Calculated properties

Compound  Symmetry  Case  Functional  Remark  Result
OH-terminated α-cristobalite SiO2(101) bearing 4.9 single Si–OH groups per square nanometer  -  C atom (in C9H27N3Sn; bonded to 3 H and N; one of 6 alike) of reacted Sn(iPr)(NMe2)3 (turned into C9H27N3Sn (with H2 from the slab, on O)), adsorbed at an areal density of 0.61/nm²  PBEsol ΔSCF on r2SCAN+rVV10 geometries  not checked against measurements; other products may be lower  core-level C 1s binding-energy shift (relative to C bonded to 3 H and N in gaseous Sn(iPr)(NMe2)3) 0.80 eV
cubic BN  -  nitrogen antisite on the boron site (N(B)), ground-state structure at each charge state q  DFT (r2SCAN)  not checked against measurements  relaxation volume for q = +2, EF at the VBM 0.3 Å3; relaxation volume at charge +2, Fermi level at the bottom of the conduction band 1.3 Å3; strain derivative of the defect formation energy, dE_f/dε, for biaxial tension in the (001) plane, q = +2, EF at the VBM -11 meV/%; strain derivative of the defect formation energy under uniaxial tension along [110], charge state +2, Fermi level at the VBM -5 meV/%
amorphous In-Ga-Zn-O (In:Ga:Zn = 2:1:2)  -  In atom (with a share of the trapped electrons; neighbours O at 2.11, 2.18, 2.34 and 2.39 Å; nearest metal Ga at 2.70 Å; 2.01 Å from the defect) at an O vacancy (charge 0; the missing O was bonded to 3 In and 1 Ga; nearest metals Ga at 1.8 Å, In at 2.0 Å, In at 2.4 Å, In at 2.5 Å and Ga at 3.5 Å)  LAK ΔSCF on r2SCAN geometries  not checked against measurements; a learned potential made the glass  In 3d chemical shift in binding energy, referenced to the average of all In sites in the defect-free film -0.20 eV
Y- and Ta-codoped o-HfO2 (Pca2₁), Y at 3.12% and Ta at 3.12% of the cation sublattice  -  no applied stress, Hf30YTaO64 quasirandom supercell (one configuration), homogeneous reversal via polar-spacer layer interchange  DFT-PBEsol  the same calculation in r2SCAN+rVV10 missed its lab check; another path to the same state is lower; real films switch at far lower fields  intrinsic Ec from the steepest slope of the path (forward) 15.6 MV/cm; intrinsic coercive field for backward switching, from the steepest slope of the energy path 15.9 MV/cm
single gas-phase pair of neutral Se and Te atoms  -  lowest electronic state found, relative to the separated-atom limit  scalar-relativistic r2SCAN  not checked against measurements  interatomic potential at 0.3 Å 10459.2 eV; interatomic potential at 0.35 Å 7108.3 eV; interatomic potential at 0.4 Å 4995.2 eV; interatomic potential at 0.45 Å 3516.3 eV; interatomic potential at 0.5 Å 2550.8 eV; interatomic potential at 0.6 Å 1449.6 eV
W  Im-3m  interstitial Cl, most stable site, Cl next to 4 W, Cl taken from HCl with release of H2  PBEsol on rescaled r2SCAN geometries  not checked against measurements  heat of solution without zero-point correction 8.72 eV; energy of solution corrected for zero-point vibrations using r2SCAN frequencies 8.75 eV
monoclinic HfO2  -  complex formed by tin on the hafnium site and fluorine on the oxygen site (Sn(Hf)–F(O)), net charge +1, at the O lattice position having 3 Hf atoms 2.04 to 2.14 Å away  DFT (r2SCAN)  -  Bader partial charge q on one oxygen atom lying 4.1 Å from the defect center -1.34 e; Bader partial charge q on one oxygen atom lying 4.8 Å from the defect center -1.34 e
Ce-substituted Pca2₁ HfO2, 12.5% of cation sites  -  zero stress, one Hf28Ce4O64 special quasirandom structure (SQS)  r2SCAN+rVV10  -  average Bader charge per Ce atom 2.41 e; average Bader charge per Hf atom 2.73 e; average Bader charge per O atom -1.34 e